Computed values

We ran rSCAN on Ti2SiN (R3m) and found that its density of states within about 0.2 eV of the Fermi level is 0.293 states/eV per atom and its mean Fermi velocity is 5.768 10⁵ m/s.